Relaxed structures from a DFT study of a Si vacancy near the interface of Si4O5N2 on Si(001)

They can include metastable forms and reference structures, such as a clean host or a free molecule. Learned potentials proposed many of the starting structures, and made any amorphous part.

A periodic cell (H12N44O108Si307, charge -2), relaxed in HSE06:
471
Lattice="11.5491 11.5491 0 -11.5491 11.5491 0 -0.5436 -0.5228 28.8671" pbc="T T T"
O -0.628 7.293 0.14
O -0.625 18.816 0.167
O -8.248 11.32 0.346
O 3.295 11.319 0.346
O -11.157 11.354 0.333
O 0.389 11.358 0.334
Si -1.253 11.417 0.53
Si 10.3 11.417 0.531
Si -2.239 3.833 0.577
O 5.137 6.034 0.615
Si -6.606 11.248 0.637
Si 4.937 11.248 0.634
Si -2.238 15.37 0.556
O 5.149 17.582 0.616
Si 2.193 3.569 0.662
Si -6.973 7.542 0.68
Si 4.565 7.544 0.68
Si 2.207 15.114 0.67
Si -6.373 14.841 0.833
Si 5.19 14.84 0.835
Si -2.065 7.448 0.987
Si 2.267 7.593 1.047
Si -2.066 18.991 1.007
Si 2.276 19.14 1.047
Si -9.704 11.355 1.145
Si 1.841 11.356 1.146
Si -1.987 13.338 1.834
Si 9.565 13.339 1.836
O -5.998 8.078 1.866
O 5.553 8.08 1.857
Si 1.793 5.528 2.044
Si -1.996 9.573 1.977
Si 9.556 9.573 1.981
Si 1.801 17.076 2.048
Si -6.073 13.013 2.143
Si 5.48 13.01 2.141
Si -6.088 16.79 2.053
Si 5.467 16.789 2.057
Si -2.168 5.522 2.225
Si -9.71 13.385 2.246
Si -2.161 17.054 2.22
Si -6.02 9.668 2.31
Si 5.529 9.669 2.305
Si 1.842 13.384 2.252
Si 1.809 9.431 2.406
Si 1.815 20.978 2.405
Si -3.975 13.277 3.275
Si 7.578 13.273 3.275
Si -0.194 1.864 3.431
Si -4.155 5.609 3.424
Si -0.151 5.565 3.44
Si -3.936 9.655 3.405
Si 7.613 9.652 3.404
Si -0.196 13.416 3.429
Si -0.149 17.109 3.441
Si -4.155 17.15 3.416
Si 3.643 5.564 3.526
Si -0.22 9.463 3.54
Si 3.649 17.115 3.527
Si -0.213 21.007 3.539
Si -7.855 13.279 3.647
Si 3.698 13.277 3.648
Si -7.864 9.573 3.763
Si 3.683 9.572 3.759
Si -4.057 7.613 4.717
Si 7.491 7.606 4.713
Si -4.065 15.206 4.746
Si 7.492 15.204 4.744
Si -0.201 7.502 4.828
Si -3.977 11.492 4.831
Si -0.201 11.461 4.807
Si 7.573 11.487 4.83
Si 11.355 11.453 4.805
Si -0.205 19.047 4.83
Si -0.176 3.711 4.873
Si 3.688 7.518 4.891
Si -7.859 15.24 4.934
Si 3.692 15.24 4.932
Si -0.184 15.259 4.878
Si 3.69 19.068 4.893
Si -7.917 11.458 5.072
Si 3.631 11.455 5.07
Si -2.152 7.541 6.148
Si -2.142 3.71 6.17
Si 1.725 7.542 6.202
Si -5.917 7.563 6.198
Si 5.632 7.559 6.196
Si -5.901 11.44 6.238
Si 5.648 11.432 6.236
Si 9.463 11.447 6.209
Si -2.093 11.466 6.216
Si -5.916 15.232 6.233
Si 1.735 15.241 6.25
Si 5.638 15.231 6.225
Si -2.154 15.262 6.176
Si -2.157 19.083 6.151
Si 1.724 19.089 6.202
Si 1.736 3.691 6.255
Si -9.891 11.447 6.276
Si 1.655 11.447 6.271
Si -2.118 9.491 7.518
Si 1.696 9.485 7.549
Si 9.418 9.479 7.526
Si 1.691 21.031 7.549
Si 1.711 1.793 7.638
Si -5.913 5.635 7.565
Si -2.14 5.638 7.55
Si 1.734 5.637 7.594
Si 5.63 5.636 7.572
Si -5.945 9.492 7.562
Si 5.601 9.486 7.564
Si -5.939 13.329 7.615
Si 1.702 13.345 7.628
Si 5.612 13.327 7.602
Si -2.134 13.371 7.598
Si 9.444 13.355 7.576
Si -2.154 17.185 7.563
Si 1.728 17.185 7.594
Si -0.209 5.646 8.936
Si 3.681 5.65 8.937
Si -7.915 9.508 8.879
Si -4.024 9.507 8.916
Si -0.209 9.501 8.912
Si 3.634 9.505 8.884
Si 7.512 9.488 8.932
Si -7.881 13.324 8.948
Si 3.663 13.316 8.927
Si 7.528 13.322 8.942
Si -0.215 17.192 8.94
Si 3.683 17.192 8.926
Si -0.215 21.04 8.912
Si -0.204 1.79 8.975
Si -4.026 5.643 8.956
Si -4.05 13.35 8.992
Si -0.218 13.355 8.966
Si -4.041 17.194 8.976
Si -0.202 -0.158 10.322
Si -4.043 3.693 10.278
Si -0.189 3.711 10.306
Si 3.669 3.702 10.293
Si -7.91 7.609 10.26
Si -4.031 7.599 10.284
Si -0.18 7.603 10.281
Si 3.639 7.61 10.277
Si 7.48 7.585 10.32
Si -7.904 11.391 10.295
Si -4.038 11.404 10.33
Si -0.195 11.415 10.306
Si 3.646 11.4 10.288
Si 7.508 11.407 10.313
Si 3.662 15.239 10.272
Si -4.098 15.278 10.346
Si -0.211 15.264 10.316
Si -0.207 19.146 10.286
Si -2.13 3.656 11.62
Si -2.1 7.625 11.626
Si -5.983 7.681 11.607
Si -2.154 15.227 11.642
Si 1.743 15.218 11.648
Si 5.583 15.249 11.63
Si -2.123 19.167 11.643
Si 1.751 3.681 11.652
Si 1.727 7.588 11.676
Si 5.534 7.693 11.668
Si -9.81 11.382 11.687
Si -5.994 11.412 11.668
Si -2.103 11.41 11.688
Si 1.737 11.39 11.672
Si 5.561 11.404 11.653
Si 9.425 11.389 11.692
Si -6.027 15.341 11.741
Si 1.72 19.119 11.656
Si -2.101 5.631 12.835
Si -6.042 5.715 12.839
Si -2.16 17.194 12.879
Si 1.733 5.604 12.985
Si 5.348 5.812 13.037
Si -6.002 13.334 13.019
Si 5.546 13.32 13.006
Si 1.706 17.151 12.968
Si -2.124 1.764 13.051
Si 1.729 1.759 13.052
Si -9.774 9.467 13.085
Si -5.942 9.54 13.113
Si -2.087 9.506 13.08
Si 1.865 9.506 13.079
Si 9.392 9.492 13.1
Si 5.536 9.582 13.129
Si -2.13 13.329 13.059
Si 1.741 13.307 13.06
Si -4.063 5.792 14.027
Si -4.136 17.398 14.094
Si -0.25 5.453 14.232
Si -0.273 17.01 14.252
Si 3.661 17.229 14.293
Si -0.201 1.706 14.431
Si -0.11 9.413 14.37
Si -4.089 13.318 14.389
Si -0.199 13.268 14.431
Si 3.672 13.345 14.444
Si 7.462 13.272 14.371
Si -7.892 13.356 14.419
Si -0.19 20.963 14.396
Si -7.853 9.46 14.52
Si -3.991 9.636 14.505
Si 7.488 9.587 14.536
Si 3.444 5.863 14.585
Si 3.707 9.262 14.576
Si -4.231 3.865 15.258
Si -4.283 15.457 15.297
Si 0.015 7.358 15.524
Si -3.969 7.555 15.581
Si -0.219 18.922 15.55
Si 3.608 3.78 15.713
Si 7.29 7.547 15.712
Si 3.757 11.359 15.722
Si 3.596 15.363 15.722
Si -0.265 3.618 15.808
Si -11.753 11.309 15.802
Si -0.175 11.31 15.783
Si -7.83 11.449 15.802
Si -0.304 15.174 15.823
Si -7.829 7.47 15.852
Si 7.603 11.526 16.043
Si -3.934 11.551 16.041
Si -2.483 3.861 16.709
Si 2.021 6.71 16.68
Si -1.965 7.08 16.737
Si -2.529 15.428 16.738
Si 5.614 16.003 16.77
Si -5.988 16.086 16.806
Si -2.204 18.643 16.784
Si -5.751 6.806 16.919
Si 1.794 11.749 16.933
H 1.769 13.25 16.942
Si 1.647 18.43 16.902
Si 1.744 4.284 17.034
Si -9.816 11.717 17.012
H -9.844 13.214 17.02
Si 1.682 15.925 17.032
Si 5.435 6.915 17.188
Si -5.981 11.512 17.293
Si 5.557 11.504 17.285
N -2.259 5.433 17.371
Si -1.863 11.497 17.446
N -2.28 16.978 17.43
Si 9.658 11.507 17.469
O -3.257 2.767 17.741
O -3.281 14.306 17.756
O 1.8 7.757 17.978
O -6.198 10.109 18.184
O 5.404 10.145 18.248
O 1.386 19.372 18.232
O -5.566 15.488 18.326
O 6.037 15.508 18.316
N -1.725 7.613 18.396
O -2.057 10.208 18.419
N -5.912 12.879 18.426
N 5.63 12.91 18.393
N -1.8 19.186 18.41
O -1.316 1.103 18.538
O 1.962 3.657 18.546
O -5.268 6.984 18.487
O 9.464 10.234 18.461
O -1.326 12.646 18.521
O 1.973 15.272 18.523
O 6.433 6.832 18.553
Si 6.89 14.148 18.566
Si -4.684 14.16 18.58
Si -1.86 5.987 18.911
Si -1.836 17.566 18.949
Si -9.704 11.48 19.349
Si 1.864 11.48 19.256
O -0.467 5.357 19.441
Si -2.127 8.92 19.389
Si -2.164 20.486 19.42
Si 1.908 8.314 19.496
Si -7.117 9.934 19.532
O -0.4 17.013 19.462
O -8.121 8.658 19.561
Si 4.463 9.956 19.575
N -7.99 11.432 19.61
N 3.562 11.445 19.602
O 3.492 8.665 19.65
Si 1.823 19.907 19.681
Si -7.013 12.856 19.785
Si 4.536 12.874 19.758
Si -4.406 7.075 19.855
N 1.199 9.925 19.871
N 1.058 13.02 19.886
Si -4.363 18.594 19.934
Si -0.68 1.295 20.032
N 1.045 1.46 19.955
Si 1.918 3.013 20.024
N -3.719 8.666 19.985
N 7.815 8.67 20.048
Si -0.66 12.833 20.005
Si 1.92 14.577 19.988
N -3.071 5.931 20.098
N -10.346 9.973 20.054
O -4.17 13.877 20.087
O 7.408 13.851 20.066
N -3.005 17.483 20.172
O 1.338 7.07 20.471
N 3.479 14.073 20.545
N -8.074 14.048 20.579
Si 0.443 5.685 20.742
O -1.14 8.997 20.725
O 1.385 18.639 20.684
O -6.115 9.698 20.778
O -3.98 11.25 20.793
Si 0.466 17.244 20.813
O -1.156 20.56 20.75
O -1.396 2.464 20.907
H -5.395 6.866 20.916
O 5.438 9.751 20.852
O 7.585 11.253 20.858
O -0.865 11.489 20.866
O 10.621 11.519 20.914
O -1.386 13.983 20.901
O 1.325 4.288 20.953
H 6.204 6.849 21.008
Si -4.513 9.743 21.035
O 1.329 15.827 20.953
Si 7.037 9.749 21.097
Si -0.016 10.134 21.08
Si -4.503 12.737 21.206
Si 7.045 12.745 21.212
Si -0.085 21.722 21.175
N -6.181 12.692 21.335
N 5.367 12.722 21.309
Si -2.519 5.662 21.696
Si -2.489 17.185 21.756
N -0.779 5.902 21.989
Si 3.88 13.161 22.04
H -8.633 12.035 22.096
H 2.901 12.074 22.067
Si -7.666 13.135 22.067
N -0.759 17.412 22.051
O -2.878 4.171 22.2
O -2.871 15.688 22.23
Si -2.296 2.672 22.257
Si -2.282 14.192 22.254
O -3.559 13.2 22.434
O 7.963 13.249 22.444
O -3.449 6.689 22.544
O -4.23 9.261 22.572
O 7.337 9.255 22.629
O 0.664 10.318 22.568
O -3.41 18.215 22.612
O -10.999 10.349 22.674
Si -4.321 7.815 23.293
Si 7.251 7.8 23.329
O -5.91 7.435 23.366
O 5.664 7.413 23.384
O -1.401 2.426 23.574
O -7.592 13.574 23.64
O 3.967 13.585 23.62
O -1.386 13.972 23.572
H 1.325 4.822 23.673
Si -0.586 6.176 23.683
H 1.307 16.314 23.731
Si -0.568 17.707 23.735
O -0.762 7.755 24.054
Si 1.044 10.857 24.078
O -0.739 19.289 24.094
Si -10.54 10.877 24.161
H -4.464 4.382 24.333
N 0.853 5.465 24.291
O 3.25 8.07 24.334
O 2.527 11.487 24.347
N 0.878 17.006 24.327
O -1.896 5.549 24.429
O -8.316 8.074 24.356
O -9.039 11.483 24.378
H -4.459 15.922 24.352
O 0.044 12.043 24.522
O -1.876 17.081 24.485
O 0.046 0.536 24.62
Si -6.83 7.509 24.695
Si 4.729 7.5 24.697
Si -1.068 1.65 24.944
N -3.721 7.755 24.901
Si -7.961 12.582 24.913
Si 3.599 12.589 24.891
Si -1.028 13.176 24.922
N -3.712 19.291 24.942
N 0.899 9.467 25.072
N 0.888 21.024 25.139
N -4.423 4.953 25.164
N -4.421 16.492 25.184
Si -3.155 6.099 25.291
Si -0.626 8.752 25.328
Si -3.151 17.633 25.324
O -6.922 6.025 25.377
O 4.625 6.019 25.383
O -6.636 11.805 25.43
O 4.919 11.81 25.417
Si -0.632 20.292 25.367
Si 2.207 8.483 25.524
O -1.751 9.896 25.468
O 9.795 9.894 25.483
Si -9.347 8.486 25.56
O -2.294 12.448 25.625
O 9.214 12.448 25.618
N -6.167 8.619 25.831
N 5.379 8.61 25.84
Si 1.348 5.538 25.943
O -0.551 2.76 25.988
Si -4.485 8.834 26.026
N -4.269 10.557 26.035
O -0.464 14.267 25.968
Si 1.356 17.085 25.978
Si 7.059 8.823 26.053
N 7.272 10.545 26.05
O -8.498 13.501 26.132
O 3.062 13.508 26.112
Si -5.792 5.141 26.17
O 1.825 7.06 26.203
Si -5.796 16.689 26.18
O 1.817 18.612 26.237
Si -2.636 11.005 26.269
Si 8.902 11.003 26.274
O 2.476 4.459 26.372
O 2.489 16.014 26.404
O 2.954 9.361 26.645
O -0.624 7.903 26.699
O -8.583 9.358 26.672
Si -5.62 11.463 26.663
Si 5.921 11.459 26.66
O -0.644 19.439 26.735
N -6.447 15.224 26.806
N 5.114 15.224 26.803
N -2.663 6.174 26.914
N 0.004 5.244 26.986
Si -8.144 14.84 27.011
Si 3.419 14.833 27.013
N 0.002 16.773 27.005
N -2.67 17.703 26.951
Si -7.088 9.093 27.189
Si 4.442 9.094 27.183
Si -0.4 3.609 27.346
O -5.077 12.845 27.312
O 6.465 12.839 27.313
Si -0.389 15.125 27.333
O -5.23 6.023 27.422
Si -1.075 6.511 27.405
O -5.24 17.573 27.434
Si -1.08 18.037 27.432
O -4.084 8.379 27.537
O 7.455 8.373 27.568
Si -3.9 6.799 27.929
N -6.451 10.534 27.894
N 5.08 10.535 27.887
O -2.328 11.003 27.863
O 9.222 11.013 27.866
Si -5.483 14.297 27.944
Si 6.077 14.296 27.942
Si -3.909 18.34 27.955
O 0.711 2.842 28.216
O -7.161 7.891 28.247
O 4.357 7.896 28.245
O 0.71 14.383 28.24
O -1.666 3.602 28.317
O -1.694 15.075 28.251
O -4.113 3.415 28.499
O -4.137 14.977 28.518
H 1.216 7.301 28.552
H 1.214 18.849 28.557
N -8.369 14.549 28.727
N 3.192 14.537 28.727
